{"formula": "La3Rh2AgIn3", "sg": "P-62m", "xc": "DFT (r2SCAN)", "formation energy [eV atom⁻¹]": -0.7}
{"formula": "Sr3Mg3Ga8", "sg": "C2/m", "case": "neutral Mg-on-Sr antisite (site 1 of 2), 28-atom cell, from the pure elements", "xc": "DFT (r2SCAN)", "E_f [eV]": 2.1}
{"formula": "AgCu3", "sg": "P4/nmm", "case": "(100) face, t_film = 5.5 Å", "xc": "DFT (PBEsol)", "near-Fermi-level density of states (DOS, window half-width ≈ 0.2 eV) [states/eV per atom]": 0.329}
{"formula": "Ba4Zn2In", "sg": "R-3m", "case": "(10-11) face, t_film = 9.8 Å", "xc": "PET-OMAD-S (machine-learned potential)", "E_surf [J/m²]": 0.2}
{"formula": "ZrNbSb", "sg": "Fmmm", "xc": "PET-OMat-S (machine-learned potential)", "isotropic shear modulus μ (Hill approximation) [GPa]": 38.11, "aggregate Young's modulus Y (VRH) [GPa]": 103.6, "ν_H": 0.359, "longitudinal sound speed in the polycrystalline material [km s⁻¹]": 4.677, "speed of sound (shear waves, polycrystal) [km s⁻¹]": 2.193, "Θ_D (elastic) [K]": 264.9}
{"formula": "TiMoC", "sg": "I41md", "case": "W(Mo) center, 1 in every 10 substituted", "xc": "HISS", "near-Fermi-level density of states (DOS, window half-width ≈ 0.4 eV) [states/eV per atom]": 0.423}
{"formula": "MgCdS2", "sg": "Cm", "xc": "DFT (r2SCAN)", "average distance between Cd and its 4 nearest neighbours [Å]": 2.547}
{"formula": "GeAsSe", "sg": "C2/m", "case": "sheet, 5 layers", "xc": "r2SCAN+D3(BJ)", "cleaving energy [J/m²]": 0.4}
{"formula": "Rh2NiZn3", "sg": "P-3m1", "case": "(10-10) face, t_film = 3.6 Å", "xc": "r2SCAN+rVV10", "near-Fermi-level density of states (DOS, window half-width ≈ 0.2 eV) [states/eV per atom]": 1.156}
{"formula": "hexagonal CsAlF4", "sg": "P-62m", "xc": "hybrid DFT (HSE06)", "calculated maximum gap around the Fermi energy [eV]": 9.183, "calculated energy gap between occupied and unoccupied states [eV]": 9.183}
{"formula": "SrLaVO4", "sg": "Cmcm", "xc": "WC", "magnetization M [μ_B/atom]": 0.3}
{"formula": "In2Ga3P5", "sg": "I-4m2", "case": "(100) surface, 4.0 Å film", "xc": "HSEsol+SOC", "calculated energy band gap [eV]": 2.2, "measured": "Ga0.6In0.4P (alloy, F-43m): optical gap 1.85 eV (approximate, 3.5-4 nm film made by ion implantation on GaP(111), optical absorption)"}
{"formula": "Sc4TiIn5", "sg": "P4/mmm", "xc": "DFT (r2SCAN)", "a-axis lattice constant [Å]": 3.147, "cell parameter along the c axis [Å]": 21.77, "density ρ [g/cm3]": 6.174, "mean distance to the closest neighbouring atom [Å]": 3.100, "shortest interatomic distance [Å]": 3.010}
{"formula": "D019 Fe3Ga", "sg": "P63/mmc", "xc": "optPBE-vdW", "near-Fermi-level density of states (DOS, window half-width ≈ 0.4 eV) [states/eV per atom]": 0.821, "spin polarisation in the vicinity of the Fermi level [%]": -18.10, "maximum atom-resolved spin moment [Bohr magnetons]": 2.229, "measured": "Fe3Ga (Fm-3m): ordered moment 1.5 μB (for Fe, 298 K, site A)"}
{"formula": "Ni2Sn", "sg": "P63/mmc", "case": "(10-10) face, t_film = 11.0 Å", "xc": "HISS", "near-Fermi-level density of states (DOS, window half-width ≈ 0.2 eV) [states/eV per atom]": 0.460}
{"formula": "CaTi2O4", "sg": "Cmcm", "xc": "DFT-LDA", "near-Fermi-level density of states (DOS, window half-width ≈ 0.4 eV) [states/eV per atom]": 0.435}